Simulation summary

Task: estimate the r2SCAN+rVV10 result for SrHo₂Te₄ in R3̄m, rhombohedral.
Answer: B0 29 GPa

Q: What does r2SCAN+rVV10 give for Sc₂SnTe in I4₁/amd, tetragonal?
A: The volume per atom is 25.3 Å³/atom.

Q: What does r2SCAN+rVV10 give for the (010) surface plane of Cs₂Sc₄O₇ in P2₁/c, monoclinic?
A: The VBM depth below vacuum is 2.76 eV.

Q: What does HSE06+D3 give for Cd₄(NO₃)F₇ in Cm, monoclinic?
A: The volume per atom is 12.7 Å³/atom.

Q: What does r2SCAN give for the (331) surface plane of LiTiPd₂ in Fm3̄m, cubic?
A: The work function is 3.90 eV.

Q: What does HSEsol give for KCuIn₂O₄ in P3̄m1, trigonal?
A: The theoretical energy band gap is 1.82 eV.

Q: What does PBEsol give for La₃Sb₂Te₃ in P6₃/mcm, hexagonal?
A: The formation enthalpy is -1.28 eV/atom.

Q: What does r2SCAN give for Hf₂FeIr₅B₂ in P4/mbm, tetragonal?
A: The maximum magnetic moment on an individual atom is 3.24 μB, the μ_0M_s is 0.33 T, the unsigned degree of spin polarisation at EF is 57 % and the energetic preference for ferromagnetism over the lowest-lying alternative ordering is 28 meV per magnetic atom.

Q: What does LDA give for La₂TbAu₂As₄ in C2/m, monoclinic?
A: The mass density is 8.89 g/cc, the formation energy ΔEcp relative to the most competing phases is 51 meV atom⁻¹ and the Fermi-level density of states is 0.31 per eV per atom.

Task: estimate the r2SCAN result for the (190) surface plane of CoNi₂B₃ in Cmcm, orthorhombic.
Answer: work function 5.21 eV

Q: What does r2SCAN give for a neutral Cd vacancy defect in Cd₂P₅ in F4̄3m, cubic (Cd-rich)?
A: The E_f is 2.34 eV.

Task: estimate the HSE06 result for Ca₉Sc₂O₁₂ in C2/m, monoclinic.
Answer: theoretical energy band gap 4.51 eV

Task: estimate the r2SCAN result for Cs₂Zn₂HfSeS₄ in C2/c, monoclinic.
Answer: formation enthalpy -1.38 eV/atom

Q: What does r2SCAN+rVV10 give for LiGeSi₃As₄ in Pbam, orthorhombic?
A: The B0 is 35 GPa.

Task: estimate the r2SCAN+U result for Cr4Sb2O9 in C2/c.
Answer: B0 123 GPa

Q: What does r2SCAN+U give for Ba₃Fe₂O₆ in I4/mmm, tetragonal?
A: The shear modulus of elasticity is 49 GPa and the Young's modulus is 127 GPa.

Q: What does LDA give for ordered W₀.₅Mo₀.₅B in I4₁md, tetragonal?
A: The mass density is 12.47 g/cc, the formation energy ΔEcp relative to the most competing phases is -3 meV atom⁻¹ and the Fermi-level density of states is 0.31 per eV per atom.

Task: estimate the r2SCAN result for Ba₄Tb₈Rh₁₄Ir₉ in P2/m, monoclinic.
Answer: volume per atom 18.9 Å³/atom

Q: What does HSE06 give for CuZnRhO3 in R3m?
A: The theoretical energy band gap is 2.74 eV.

Task: estimate the r2SCAN result for ThSi2-type yttrium disilicide.
Answer: magnetization M 0.00 μ_B/atom

Task: estimate the r2SCAN result for Ba₂NbVRe₂O₁₄ in R3, rhombohedral.
Answer: theoretical energy band gap 3.21 eV

Q: What does r2SCAN+rVV10 give for PrC₁₂Br₂ in Fmmm, orthorhombic?
A: The B0 is 95 GPa.

Task: estimate the r2SCAN+rVV10 result for Ni₈PtGa₁₈S₃₆ in C2/m, monoclinic.
Answer: maximum magnetic moment on an individual atom 1.41 μB, μ_0M_s 0.00 T and energetic preference for ferromagnetism over the lowest-lying alternative ordering -14 meV per magnetic atom

Task: estimate the r2SCAN result for Nd₃₂RhBi₁₅Sb₁₆ in Pm3̄m, cubic (remark: 4f levels left out).
Answer: theoretical energy band gap 0.00 eV